Within DD-r2SCAN, a nearest-neighbor Ge_{Zr}–Ta_{Zr} pair in monoclinic ZrO2 (lowest-energy configuration for each charge state) (remark: its two charges lie on unlike sites or axes; not checked against measurements) is found to have an E(+1/-1) - E_VBM of 4.17 eV, a dε(+1/-1)/dP, referenced to the VBM of 42 meV/GPa and a linear pressure coefficient of E_CBM − ε(+1/-1) of -40 meV/GPa.

Within r2SCAN with HSE06 band edges, Co_{Hf} in HfO2 (P42/nmc, tetragonal) (remark: less sure for a partly filled d or f shell; the host's gap may be too narrow; this method missed its lab check) is found to have an E(+6/+4) - E_VBM of 1.48 eV, an E_CBM - E(+6/+4) of 4.89 eV, an E(+4/-1) - E_VBM of 1.52 eV, an E_CBM - E(+4/-1) of 4.84 eV, an E(-1/-2) - E_VBM of 2.35 eV and an E_CBM - E(-1/-2) of 4.02 eV.

Ir_{Al} in AlN (spin magnetic moments of 2 and 1 μB in charge states -2 and -3, respectively, metastable in charge state -3) was studied in HISS (remark: this method missed its lab check), where its E(-2/-3) - E_VBM equals 5.78 eV and its E_CBM - E(-2/-3) equals 0.84 eV.

Within DD-RSH-CAM, Ag_{Ta} in orthorhombic Ta3N5 (8f site, 6-fold N coordination, ⟨d⟩ = 2.09 Å) (remark: less sure for a partly filled d or f shell; a charge may not be stable) is found to have an E(+4/+2) - E_VBM of 0.18 eV and an E_CBM - E(+4/+2) of 2.13 eV.

In_{C} in Si2CN4 (Aea2, orthorhombic) was studied in DD-RSH-CAM (remark: a lower state may be missing; an unsure finite-size correction; the carriers may be the host's own; a charge may not be stable; this method missed its lab check), where its E(-3/-5) - E_VBM equals 7.01 eV and its E_CBM - E(-3/-5) equals 0.45 eV.

an extra Zn atom in amorphous SiOCN with 11% H (mean over cells' lowest sites) was studied in HSE06 on r2SCAN geometries (remark: not checked against measurements; the glass is a bond-switching model), where its E(+2/0) - E_VBM equals 1.67 eV.

Within DD-r2SCAN, As on Si's site next to Cl on C's site in 4H-SiC (P63mc) (in its lowest form at each charge) (remark: its two charges lie on unlike sites or axes; not checked against measurements) is found to have an E(+2/+1) - E_VBM of 2.37 eV, a dε(+2/+1)/dP, referenced to the VBM of 6 meV/GPa and a linear pressure coefficient of E_CBM − ε(+2/+1) of -3 meV/GPa.

Within DD-r2SCAN, In on Si's site next to Zn on Si's site in diamond cubic Si (Fd-3m) (in its lowest form at each charge) is found to have an E(0/-1) - E_VBM of 0.25 eV, a dε(0/-1)/dP, referenced to the VBM of -1 meV/GPa and a linear pressure coefficient of E_CBM − ε(0/-1) of -16 meV/GPa.